DFT results

1. free-standing (111) slab of polar orthorhombic (Pca21) HfO$_{2}$ with 5 cation layers, polarization along c, HF adsorbed on both sides, 4 per side per 45 Å² surface cell: r2SCAN+rVV10 (remark: not checked against measurements; some molecules are loosely bound and turn easily; sensitive to the arrangement of H; the k-mesh can miss a band edge) ionisation potential at the positive polar surface 5.73 eV, ionization energy of the negative polar surface 8.36 eV, E$_{vac}$ − E$_{CBM}$ at the positive polar face 1.96 eV, depth of the conduction band minimum below the vacuum level of the negative polar face 4.59 eV, theoretical band gap (counting any surface states) 3.77 eV
2. a free-standing (-101) film of 8 cation layers cut from monoclinic (P21/c) ZrO2, with 1 × (O added as a peroxide) on each face per 35 Å² cell: HSE06 on r2SCAN+rVV10 geometries (remark: not checked against measurements; the k-mesh can miss a band edge) higher of the two faces' vacuum levels minus the valence band edge energy 8.07 eV, ionisation energy on the lower-vacuum-level side 6.84 eV, electron affinity (EA) at the higher-vacuum-level face 3.74 eV, E$_{vac}$ − E$_{CBM}$ on the side where the vacuum level is lower 2.51 eV, theoretical band gap (counting any surface states) 4.34 eV
3. M-phase (P21/c) Hf$_{0.5}$Zr$_{0.5}$O$_{2}$ (001) film with 6 layers of metal ions and vacuum on both sides, alternating Hf and Zr planes, 2 O replaced by NH per 27 Å² cell on each surface: one-shot HSE06 on r2SCAN+rVV10 orbitals and geometries (remark: not checked against measurements; sensitive to the arrangement of H; the k-mesh can miss a band edge) higher of the two faces' vacuum levels minus the valence band edge energy 6.52 eV, ionisation energy on the lower-vacuum-level side 6.11 eV, electron affinity (EA) at the higher-vacuum-level face 2.04 eV, E$_{vac}$ − E$_{CBM}$ on the side where the vacuum level is lower 1.62 eV, theoretical band gap (counting any surface states) 4.48 eV